tetragonal TaFe₄Al₈ (I4/mmm) by r2SCAN -> magnetic moment per atom 0.52 μ_B/atom
Mn2Ni4SnGe (R-3m) by r2SCAN -> magnetic moment per atom 1.11 μ_B/atom